DFT results

silicon (space group Fd-3m, no. 227), interstitial Mg at the Lomer edge dislocation, Burgers vector 1/2⟨110⟩, line along ⟨110⟩, glide plane (001), core structure: 5/7 ring, one defect per 15.4 Å of line / r2SCAN (remark: this method missed its lab check; the crystal between the cell's cores is strongly sheared) / defect–dislocation binding energy at midgap EF, q = +1 at the core and q = +2 in the bulk, positive for attraction: 1.07 eV / defect–dislocation binding energy for q = +2, positive for attraction: 0.84 eV / defect–dislocation binding energy for q = +1, positive for attraction: 1.27 eV
copper (space group Fm-3m, no. 225), interstitial O at the 1/2⟨110⟩ 60° dislocation, Burgers vector 1/2⟨110⟩, line along ⟨110⟩, glide plane (111), one defect per 7.6 Å of line / PBEsol (remark: the same calculation in r2SCAN missed its lab check) / binding energy to the dislocation (positive = attractive): 0.62 eV
SiC (space group P63mc), F on C's site at the Si core of the basal 30° Shockley partial, 4H polytype, Burgers vector 1/3⟨1-100⟩, line along ⟨11-20⟩, glide plane (0001), core structure: glide set, with its core atoms paired along the line, one defect per 12.3 Å of line / r2SCAN (remark: this method missed its lab check in Si) / segregation energy to the dislocation with EF at VBM + 0.44 eV, sign chosen so that positive means attraction: 1.23 eV / segregation energy to the dislocation with EF at VBM + 2.44 eV, sign chosen so that positive means attraction: 2.74 eV
gallium arsenide (space group F-43m, no. 216), Mg on Ga's site at the As core of the 90° Shockley partial, Burgers vector 1/6⟨112⟩, line along ⟨110⟩, glide plane (111), core structure: glide set, with the double-period reconstruction, one defect per 16.0 Å of line / r2SCAN (remark: this method missed its lab check in Si; includes the potential of a charged line, which depends on the cell) / segregation energy to the dislocation with EF at VBM + 0.2 eV, sign chosen so that positive means attraction: 0.74 eV / segregation energy to the dislocation with EF at VBM + 0.82 eV, sign chosen so that positive means attraction: 0.74 eV
germanium (space group Fd-3m, no. 227), Co on Ge's site at the 30° Shockley partial, Burgers vector 1/6⟨112⟩, line along ⟨110⟩, glide plane (111), core structure: glide set, with its core atoms paired along the line, one defect per 16.1 Å of line / r2SCAN (remark: this method missed its lab check in Si) / segregation energy to the dislocation with EF at VBM + 0.09 eV, sign chosen so that positive means attraction: 0.57 eV / segregation energy to the dislocation with EF at VBM + 0.23 eV, sign chosen so that positive means attraction: 0.60 eV
cobalt (space group P6_3/mmc, no. 194), Nb on Co's site at the basal ⟨a⟩ edge dislocation, Burgers vector 1/3⟨11-20⟩, line along ⟨1-100⟩, glide plane (0001), one defect per 8.7 Å of line / RPBE (remark: the same calculation in r2SCAN missed its lab check in other metals) / binding energy to the dislocation (positive = attractive): 0.41 eV
tungsten (space group Im-3m, no. 229), Pt on W's site at the 1/2⟨111⟩ screw dislocation, Burgers vector 1/2⟨111⟩, line along ⟨111⟩, one defect per 8.2 Å of line / RPBE on PBEsol geometries (remark: the same calculation in r2SCAN missed its lab check) / binding energy to the dislocation (positive = attractive): 1.30 eV
Mo (space group Im-3m), Bi on Mo's site at the 1/2⟨111⟩ edge dislocation, Burgers vector 1/2⟨111⟩, line along ⟨112⟩, glide plane (110), one defect per 7.7 Å of line / r2SCAN on PBEsol geometries (remark: this method missed its lab check in other metals) / binding energy to the dislocation (positive = attractive): 1.85 eV
tantalum (space group Im-3m, no. 229), Sn on Ta's site at the 1/2⟨111⟩ screw dislocation, Burgers vector 1/2⟨111⟩, line along ⟨111⟩, one defect per 8.5 Å of line / r2SCAN on PBEsol geometries (remark: this method missed its lab check) / binding energy to the dislocation (positive = attractive): 0.12 eV
nickel (space group Fm-3m, no. 225), Os on Ni's site at the 1/2⟨110⟩ edge dislocation, Burgers vector 1/2⟨110⟩, line along ⟨112⟩, glide plane (111), one defect per 8.7 Å of line / RPBE (remark: the same calculation in r2SCAN missed its lab check) / binding energy to the dislocation (positive = attractive): 0.18 eV
gallium nitride (space group P6_3mc, no. 186), H on N's site at the threading edge (a-type) dislocation, Burgers vector 1/3⟨11-20⟩, line along [0001], glide plane (1-100), core structure: 5/7 ring, one defect per 10.4 Å of line / r2SCAN (remark: this method missed its lab check in Si) / defect–dislocation binding energy (>0 attractive), Fermi level 51% up the band gap, core charge 0, bulk charge +2: 4.57 eV / defect–dislocation binding energy for q = 0, positive for attraction: 5.52 eV
ruthenium (space group P6_3/mmc, no. 194), Sc on Ru's site at the basal ⟨a⟩ edge dislocation, Burgers vector 1/3⟨11-20⟩, line along ⟨1-100⟩, glide plane (0001), one defect per 9.3 Å of line / r2SCAN on PBEsol geometries (remark: this method missed its lab check in other metals) / binding energy to the dislocation (positive = attractive): 2.09 eV
rhodium (space group Fm-3m, no. 225), interstitial N at the 1/2⟨110⟩ edge dislocation, Burgers vector 1/2⟨110⟩, line along ⟨112⟩, glide plane (111), one defect per 9.3 Å of line / RPBE on PBEsol geometries (remark: the same calculation in r2SCAN missed its lab check in other metals) / binding energy to the dislocation (positive = attractive): 1.09 eV
niobium (space group Im-3m, no. 229), Si on Nb's site at the 1/2⟨111⟩ edge dislocation, Burgers vector 1/2⟨111⟩, line along ⟨112⟩, glide plane (110), one defect per 8.0 Å of line / RPBE on PBEsol geometries (remark: the same calculation in r2SCAN missed its lab check in other metals) / binding energy to the dislocation (positive = attractive): 0.74 eV